Formula, Space group, Case, Functional, Remark, Result
Ir5Co3, "Cmmm, #65", "neutral vacant Co site (next to 2 Co and 10 Ir), 32-atom cell, Ir-rich growth conditions", MACE-MPA-0 (machine-learned potential), -, defect formation energy 2.09 eV
Ta4Mo, I4/mmm, "(001) surface, 8.2 Å film", rMS-RPBEl, doubtful: it includes the strain energy of another functional's geometry, surface energy 2.94 J/m²